* B4N3P (P3m1), (11-20) surface, 5.4 Å film: PET-MAD-S 1.6 (machine-learned potential) surface energy per unit area -0.46 J/m²
* Mo (Im-3m), (001) surface, 9.5 Å film: WC (remark: doubtful: it includes the strain energy of another functional's geometry) surface energy per unit area 3.46 J/m² [measured: Mo (Im-3m): mean surface energy = 1.96 J/m² (solid at melting point)]